Simulation summary

HSE06+BSE run on Cs₂GaH₄F (space group P4/mmm, No. 123), in the unit cell of Cs₂AlH₄F finished: median photon energy of the optical transitions = 6.458 eV
LAK run on α-PbO2-type SnO₂ (space group Pbcn, No. 60) finished: median photon energy of the optical transitions = 10.20 eV
HSE06+BSE run on SrPbZn₂O₂S₂ (space group P3m1, No. 156), [112̄0] axis strained uniaxially by +2.4% finished: median photon energy of the optical transitions = 5.616 eV
rev-vdW-DF2 run on Bi₃GaS₃Te₃ (space group Pm, No. 6), -1.2% equibiaxial strain in (001) finished: median photon energy of the optical transitions = 2.559 eV, strain energy = 1.658 meV per atom, half-trace of the in-plane stress tensor (compression negative) = -0.725 GPa
GW (G0W0@HSE06) run on Li2CdSiS2Se2 (space group Fmm2) finished: median photon energy of the optical transitions = 8.227 eV
r2SCAN run on GdGaO₃ (space group Pm3̄m, No. 221) finished: median photon energy of the optical transitions = 8.403 eV, Voigt-Reuss-Hill Poisson ratio ν_VRH = 0.265, longitudinal sound speed in the polycrystalline material = 6.672 km s⁻¹, shear sound speed (polycrystalline) = 3.773 km s⁻¹, Debye temperature from elastic constants = 559.5 K
LDA run on Zr₂N₂Te (space group Immm, No. 71) finished: median photon energy of the optical transitions = 3.770 eV
HSE06+BSE run on SiC (space group P3m1, No. 156), sheared by +0.75% between the [112̄0] and [0001] axes finished: median photon energy of the optical transitions = 7.240 eV